First-principles data

In2TiBr6 [No. 128]
functional: r2SCAN+rVV10
mass that the first step gives off as Br: 4.8 %

Ba4BiBr5 [No. 10]
functional: r2SCAN+rVV10
mass that the first step gives off as Br: 32.2 %

Hf2TeBr6 [No. 2]
functional: r2SCAN+rVV10
mass that the first step gives off as Br: 4.1 %

Cs2PdBr4 [I4/mmm]
functional: r2SCAN+rVV10
mass that the first step gives off as Br: 23.1 %